First-principles data

HfAgPtPd [Pmmm]
functional: SevenNet-l3i5 (machine-learned potential)
remark: doubtful: it relaxed to a cell whose proportions differ from the given one's by over 8%
bulk modulus K: 167 GPa